Within r2SCAN, LaZn2PN4 [I-42m] is found to have a volume of 12 Å³ per atom. Within HSEsol, AgGa<sub>7</sub>Al<sub>8</sub>Sb<sub>16</sub> [P1] is found to have a volume of 28 Å³ per atom.